Simulation summary

Calculations on MgY3O (Pm-3m) with LAK yield a computed energy gap of 0.00 eV.
Calculations on LuTaN2 (P63/mmc) with LDA yield a formation energy from the elements of -1.93 eV per atom.